DFT results

NaLiO [P6₃/mmc, #194] by HSE06@PBE => computed maximum bandgap in the neighbourhood of the Fermi energy 4.424 eV, computed HOMO-LUMO energy gap ΔEHL 4.424 eV
As₂Se₃ [R3̄m, #166], 2D sheet, 3L by DFT-LDA => electron affinity (EA) 5.1 eV
Ga₄Al₂P₃Sb₃ [Cm, #8] by DFT (PBE) => average volume per atom 25 Å^3/atom
Ge₂PBr [Pmn2₁, #31] by DFT-LDA => computed minimum direct band gap 1.129 eV